When Zn migration by the vacancy mechanism in WC (P-6m2) (on W's site, paired with a vacancy of W) is calculated with optB86b-vdW on r2SCAN geometries (remark: the same calculation in r2SCAN missed its lab check), the activation energy of diffusion at a fixed vacancy concentration is 2.62 eV.
We ran rev-vdW-DF2 on the elementary step AlH₃(N(CH₃)₃)(ads) → AlH₂(N(CH₃)₃)(ads) + H(ads) on Ru(0001) bearing a Cl precoverage of 5.9 nm⁻² (A = 1.02 nm²) (remark: this method missed its lab check on clean surfaces' barriers; no saddle, as the path falls straight to the products; the top lies below the separated reactants or products) and found that its barrier along the proposed path, relative to the adsorbed reactant is -0.03 eV and its highest energy on the proposed pathway, relative to the vapor-phase reactant is -3.51 eV.
When the beryllium-silicon pair (BeAl–SiAl) in zincblende aluminum arsenide (F4̄3m) (charge 0, Cs symmetry, local vibrational mode: the 2nd highest of 3) is calculated with r2SCAN, the KE(defect Be)/KE(mode) is 0.87 and the angle of the mode eigenvector to a ⟨100⟩ axis at the defect's beryllium atom is 18 °.
We ran PBEsol on HSE06 geometries on the hafnium-vacancy pair (HfY–VO) in C-type yttria (charge 0, spin 1/2, on the Y site with 6 O at a mean 2.28 Å, about C1 symmetry, nucleus: O with 4 Y at 2.23 to 2.26 Å, 2.24 Å from the atom with the most spin) and found that its isotropic part of the ¹⁷O hyperfine tensor is -4.32 MHz, its axial component of the ¹⁷O hyperfine tensor, (A∥ − A_iso)/2 is -1.82 MHz, its ¹⁷O quadrupole coupling constant is -0.70 MHz and its integrated spin magnetization in the atom's Voronoi volume is 0.049 electrons.
We ran r2SCAN + transition-state theory on interstitial H in non-crystalline In-Ga oxide of metal ratio In:Ga = 2:1 (model 6 (180 atoms/cell)) (remark: a learned potential made the glass; the activation energy is too high, to judge by measurements) and found that its log10 of the defect diffusion coefficient in cm²/s for charge state +1 at 100 °C is -19.1, its log10 of the defect diffusion coefficient in cm²/s for charge state +1 at 200 °C is -15.2, its log10 of the defect diffusion coefficient in cm²/s for charge state +1 at 300 °C is -12.7 and its log10 of the defect diffusion coefficient in cm²/s for charge state +1 at 400 °C is -11.0.
When an O atom (neighbours In at 2.10 Å (which has 4 O), Zn at 2.10 Å (4 O), In at 2.14 Å (5 O), In at 2.59 Å (5 O); 2.38 Å from the defect) at an O vacancy with one H 2.4 Å away (charge 0; as H on metal; the missing O was bonded to 2 In and 1 Zn; the metals nearest to the vacant site are In at 1.8 Å, Zn at 1.8 Å, In at 2.4 Å, In at 3.1 Å and Zn at 3.7 Å) in a-InZnO (In:Zn = 1:2) is calculated with HSE06 on r2SCAN geometries (remark: not checked against measurements; a learned potential made the glass; this form is never the stable one in HSE06), the A_iso(¹⁷O) is -49.1 MHz, the ¹⁷O hyperfine tensor eigenvalue closest to zero is -39.5 MHz, the principal ¹⁷O HFCC (middle in magnitude) is -40.6 MHz and the ¹⁷O hyperfine tensor eigenvalue of greatest magnitude is -67.3 MHz.
When an O atom (neighbours Ga at 1.84 Å (which has 4 O), Ga at 1.91 Å (5 O), In at 2.22 Å (5 O); 2.49 Å from the defect) at an O vacancy (charge 0; the missing O was bonded to 1 In and 2 Ga; nearest metals Ga at 1.5 Å, In at 1.9 Å, Ga at 2.4 Å, Ga at 3.3 Å and Ga at 3.7 Å) in amorphous indium gallium zinc oxide with an atomic ratio of In:Ga:Zn = 2:3:1 (broadening of 1 eV, energy axis shifted so the ZnO peak matches experiment) is calculated with r2SCAN with a full core hole (remark: not checked against measurements; a learned potential made the glass), the X-ray absorption cross-section σ at O K-edge peak 1 of 3 is 1.13 Mb, the O K-edge XANES peak height (absolute cross section, 2nd of 3 peaks) is 0.82 Mb and the O K-edge XANES peak cross-section (peak 3 of 3) is 0.73 Mb.
We ran r2SCAN with HSE06 band edges on sodium at the dysprosium position (NaDy) in cubic dysprosia (site 8a, first shell 6 × O at 2.28 Å on average, in the dopant's best-case growth limit, with Na at -1.98 eV and Dy at -7.83 eV versus their elemental reference phases) (remark: the guest's 4f shell is frozen; not checked against measurements) and found that its formation energy at the VBM for charge state 0 is 4.11 eV, its formation energy at the VBM for charge state -2 is 6.00 eV and its formation energy for EF in the middle of the band gap is 0.55 eV.
We ran LAK on r2SCAN geometries on an In atom (bonded to 6 O; 3.80 Å from the defect) at an O vacancy holding one H (charge -1; as H on metal; the missing O was bonded to 3 In; nearest metals In at 2.1 Å, In at 2.2 Å, In at 2.3 Å, Zn at 3.1 Å and Zn at 3.2 Å) in a-InZnO (In:Zn = 1:1) (remark: such values missed their lab check, which had only other elements; a learned potential made the glass; it may ionize in a larger cell; metals trap two of the electrons, and in HSE06 such forms are almost never as stable as charge +1) and found that its C_Q(¹¹⁵In) is -74 MHz.
We ran r2SCAN+rVV10 on the etch step F2(g) → F (on a further Si) + F (on the site's own Si), with the surface's Ge-Si and Si-Ge parted (the first reaction of F2 near the Si-Si back bond of (*Ge)(*Si)SiF2; once the site has reacted with 1 F2) on fluorine-passivated Si₀.₅Ge₀.₅(100)-2×1 surface with a single F bonded to every dimer atom (at a site with one Si that starts bonded to F at 1.59, F at 1.59, Si at 2.34 and Ge at 2.38 Å, 1.22 nm² cell) (remark: one random arrangement of the alloy; the saddle may be that of another motion) and found that its ΔZPE‡ (relative to the adsorbed state) is -0.01 eV and its zero-point energy difference, transition state minus isolated reactants is 0.01 eV.
When Rh(CH2CHCHCH2)Cp adsorbed on Rh(111) precovered with 1.9 (Cp) per nm² (A = 1.57 nm²) is calculated with optB88-vdW//rev-vdW-DF2 (remark: the same calculation in rev-vdW-DF2 missed its lab check on clean surfaces), the formation energy (against Rh(CH2CHCHCH2)Cp(g)) is -1.65 eV and the change in adsorbate binding energy from the clean surface (positive = weakened, negative = strengthened) is 1.15 eV.
We ran r2SCAN on HSE06 geometries on the phosphorus-phosphorus pair (PSi–PSi) in zircon-type hafnium orthosilicate (charge +1, spin 1/2, about C1 symmetry, nucleus: P with 4 O at 1.60 to 1.68 Å, part of the defect and with the most spin) (remark: this charge is never the stable one; the isotropic part lacks core polarization) and found that its isotropic hfcc a(³¹P) is 2948 MHz and its ³¹P anisotropic hyperfine coupling constant b (A∥ = a + 2b) is 128 MHz.
We ran rev-vdW-DF2 on sulfur replacing one silicon atom 2.8 Å beneath the C54-phase TiSi₂(131) surface terminated by silicon and titanium (unit cell with a < b < c) and found that its S height above the topmost atoms of the clean surface is -2.81 angstrom, its off-centre displacement of the sulfur atom is 0.03 angstrom, its minimum S–Ti interatomic distance is 2.47 angstrom, its minimum S–Si interatomic distance is 2.57 angstrom, its Bader effective charge of S is -1.09 e and its largest shift in a host atom's position is 0.23 angstrom.
When Si on Ga's site next to Ti on Ga's site in β-Ga2O3 (C2/m) (charge +1, spin 1/2, on the Ga site with 4 O at a mean 1.84 Å and the Ga site with 6 O at a mean 2.00 Å, about Cs symmetry, nucleus: Ti with 6 O at 1.96 to 2.14 Å, part of the defect and with the most spin) is calculated with DD-PBE0 on HSE06 geometries (remark: transition-metal guests' couplings missed their lab check; much of the isotropic part may be the PAW potential's error; the orbital term is left out, and may be large), the ⁴⁷Ti isotropic hyperfine coupling constant is 39.3 MHz.
When the surface reaction Si₂Cl₆(ads) → SiCl₂SiCl₃(ads) + Cl(ads) on Co/Si-terminated CoSi(100) initially covered with PF₃ at 3.4 per nm² (A = 1.17 nm²) is calculated with harmonic transition-state theory on RPBE//rev-vdW-DF2 (remark: may be too fast, as any rise to the separated fragments isn't counted), the decadic logarithm of the reactive sticking coefficient at 300 °C in the absence of blocking by the layer is -17.3.
We ran r2SCAN on the nitrogen-silicon pair (NP–SiGa) in 3C-gallium(III) phosphide (Cs geometry, charge q = -1) and found that its N–Si bond length at the defect (64-site supercell, single k-point) is 1.727 angstrom and its net spin magnetic moment is 0 μ_B.